Calculated properties

formula  case  method  remark  result
amorphous InGaZnO4 of low density (4.75 g/cm³)  O atom (of a hydroxyl; neighbours Zn at 2.05 Å (which has 5 O), In at 2.21 Å (5 O), In at 2.37 Å (6 O); H at 0.981 Å; 0.98 Å from the defect) at interstitial H (charge +1; as a hydroxyl; nearest metals In at 2.6 Å, In at 2.6 Å, Zn at 2.8 Å, In at 2.8 Å and Zn at 3.0 Å)  LAK with a full core hole on r2SCAN geometries  such values missed their lab check; a learned potential made the glass  O K-edge absorption onset shift relative to the same atom without the defect 1.93 eV; O K-edge absorption centroid shift relative to the same atom without the defect 0.77 eV
amorphous multicomponent oxide with In, Ga and Zn cations in a mole ratio of 2:1:2  O atom (neighbours Ga at 1.85 Å (which has 4 O), Ga at 1.87 Å (4 O), Zn at 2.09 Å (3 O); 3.16 Å from the defect) at an O vacancy (charge 0; the missing O was bonded to 1 In, 1 Ga and 2 Zn; nearest metals Zn at 1.6 Å, Ga at 1.8 Å, Zn at 1.8 Å, In at 2.9 Å and Zn at 3.4 Å)  r2SCAN with half a core hole  such values missed their lab check; a learned potential made the glass  O K-edge absorption onset shift relative to the same atom without the defect -0.53 eV; O K-edge absorption centroid shift relative to the same atom without the defect -0.08 eV
amorphous multicomponent oxide with In, Ga and Zn cations in a mole ratio of 1:1:2  O atom (neighbours Ga at 1.85 Å (which has 4 O), In at 2.08 Å (5 O), In at 2.19 Å (4 O); 3.57 Å from the defect) at an O vacancy (charge 0; the missing O was bonded to 1 In, 1 Ga and 2 Zn; nearest metals Zn at 1.6 Å, In at 1.9 Å, Zn at 2.3 Å, Ga at 2.5 Å and Zn at 3.2 Å)  r2SCAN with half a core hole  such values missed their lab check; a learned potential made the glass; it may ionize in a larger cell; includes a lasting rearrangement of the glass  O K-edge absorption onset shift relative to the same atom without the defect -0.64 eV; O K-edge absorption centroid shift relative to the same atom without the defect -0.10 eV
amorphous indium gallium oxide with an atomic In:Ga ratio of 1:1  O atom (neighbours Ga at 1.82 Å (which has 4 O), Ga at 1.90 Å (4 O), In at 2.25 Å (5 O), In at 2.56 Å (7 O); 2.57 Å from the defect) at an O vacancy (charge +2; the missing O was bonded to 2 In and 1 Ga; nearest metals Ga at 2.5 Å, In at 2.5 Å, In at 2.6 Å, Ga at 2.7 Å and In at 3.4 Å)  LAK with a full core hole on r2SCAN geometries  such values missed their lab check; a learned potential made the glass  O K-edge absorption onset shift relative to the same atom without the defect -0.14 eV; O K-edge absorption centroid shift relative to the same atom without the defect -0.25 eV
amorphous multicomponent oxide with In, Ga and Zn cations in a mole ratio of 1:3:2  O atom (of a hydroxyl; neighbours Ga at 1.85 Å (which has 4 O), Zn at 2.12 Å (5 O); H at 0.968 Å; 0.97 Å from the defect) at interstitial H (charge +1; as a hydroxyl; nearest metals Ga at 2.4 Å, Zn at 2.5 Å, Zn at 2.8 Å, Zn at 2.9 Å and Zn at 2.9 Å)  r2SCAN with a full core hole  such values missed their lab check; a learned potential made the glass  O K-edge absorption onset shift relative to the same atom without the defect 1.86 eV; O K-edge absorption centroid shift relative to the same atom without the defect 0.74 eV
amorphous indium zinc oxide with an atomic In:Zn ratio of 1:3  O atom (neighbours In at 2.05 Å (which has 4 O), Zn at 2.12 Å (4 O), Zn at 2.14 Å (5 O), Zn at 2.19 Å (5 O); 2.74 Å from the defect) at an O vacancy (charge 0; the missing O was bonded to 1 In and 3 Zn; nearest metals In at 1.7 Å, Zn at 1.8 Å, Zn at 1.9 Å, Zn at 2.3 Å and Zn at 3.4 Å)  LAK with a full core hole on r2SCAN geometries  such values missed their lab check; a learned potential made the glass  O K-edge absorption onset shift relative to the same atom without the defect -0.46 eV; O K-edge absorption centroid shift relative to the same atom without the defect -0.18 eV
amorphous indium zinc oxide with an atomic In:Zn ratio of 1:1  O atom (neighbours Zn at 1.96 Å (which has 4 O), In at 2.12 Å (5 O), In at 2.13 Å (5 O), In at 2.23 Å (5 O); 3.53 Å from the defect) at an O vacancy (charge +2; the missing O was bonded to 4 In; nearest metals In at 1.8 Å, In at 2.3 Å, In at 2.7 Å, In at 2.7 Å and In at 3.4 Å)  LAK with a full core hole on r2SCAN geometries  such values missed their lab check; a learned potential made the glass; the structure isn't a minimum in HSE06; includes a lasting rearrangement of the glass  O K-edge absorption onset shift relative to the same atom without the defect 0.16 eV; O K-edge absorption centroid shift relative to the same atom without the defect 0.24 eV
amorphous multicomponent oxide with In, Ga and Zn cations in a mole ratio of 5:1:6  O atom (of a hydroxyl; neighbours Zn at 2.03 Å (which has 4 O), In at 2.25 Å (6 O), In at 2.33 Å (6 O); H at 0.971 Å; 0.97 Å from the defect) at interstitial H (charge +1; as a hydroxyl; nearest metals Zn at 2.4 Å, Zn at 2.6 Å, In at 2.7 Å, In at 2.9 Å and Zn at 3.0 Å)  r2SCAN with a full core hole  such values missed their lab check; a learned potential made the glass  O K-edge absorption onset shift relative to the same atom without the defect 2.02 eV; O K-edge absorption centroid shift relative to the same atom without the defect 0.89 eV
amorphous In-Ga-Zn oxide (In:Ga:Zn = 1:3:6)  O atom (neighbours Ga at 1.86 Å (which has 4 O), Zn at 1.96 Å (4 O), In at 2.15 Å (6 O); 2.49 Å from the defect) at an O vacancy (charge +2; the missing O was bonded to 1 Ga and 3 Zn; nearest metals Zn at 2.1 Å, Ga at 2.3 Å, Zn at 2.5 Å, Zn at 2.6 Å and Zn at 3.1 Å)  LAK with a full core hole on r2SCAN geometries  such values missed their lab check; a learned potential made the glass; includes a lasting rearrangement of the glass  O K-edge absorption onset shift relative to the same atom without the defect -0.36 eV; O K-edge absorption centroid shift relative to the same atom without the defect 0.30 eV
amorphous Ga₂O₃  O atom (of a hydroxyl; neighbours Ga at 1.88 Å (which has 4 O), Ga at 2.08 Å (5 O); H at 0.977 Å; 0.98 Å from the defect) at interstitial H (charge +1; as a hydroxyl; nearest metals Ga at 2.4 Å, Ga at 2.5 Å, Ga at 2.5 Å, Ga at 2.7 Å and Ga at 2.8 Å)  LAK with a full core hole on r2SCAN geometries  such values missed their lab check; a learned potential made the glass  O K-edge absorption onset shift relative to the same atom without the defect 1.42 eV; O K-edge absorption centroid shift relative to the same atom without the defect 1.25 eV
amorphous multicomponent oxide with In, Ga and Zn cations in a mole ratio of 4:2:3  O atom (neighbours Ga at 1.81 Å (which has 4 O), Ga at 1.87 Å (4 O), Ga at 1.91 Å (4 O); 2.42 Å from the defect) at an O vacancy (charge +2; the missing O was bonded to 2 In and 2 Ga; nearest metals Ga at 2.3 Å, In at 2.3 Å, Ga at 2.6 Å, In at 2.6 Å and In at 3.4 Å)  r2SCAN with a full core hole  such values missed their lab check; a learned potential made the glass  O K-edge absorption onset shift relative to the same atom without the defect 0.34 eV; O K-edge absorption centroid shift relative to the same atom without the defect -0.09 eV
amorphous In-Ga-Zn oxide (In:Ga:Zn = 10:1:1)  O atom (of those within 4 Å) whose 1s level changes most at an O vacancy (charge +2)  LAK with a full core hole on r2SCAN geometries  such values missed their lab check; a learned potential made the glass; some sites aren't minima in HSE06; some sites include a lasting rearrangement of the glass  O K-edge XAS onset shift vs. the same atom without the defect (mean of 16 sites) -0.19 eV; shift in the O K-edge onset energy relative to the same atom in the defect-free structure, lowest value among 16 sites -0.95 eV; chemical shift of the O K absorption edge onset relative to the same atom with no defect (top of the range over 16 sites) 0.26 eV; O K-edge onset shift std. dev. (1σ, 16 sites) 0.40 eV; ΔE_onset at the O K absorption edge (same atom, with defect minus without), mean over the 3 sites with 3 In + 1 Zn coordination -0.05 eV; shift of the onset of the O K-edge absorption (relative to the same atom without the defect, mean over the 6 sites where it's bonded to 4 In) -0.14 eV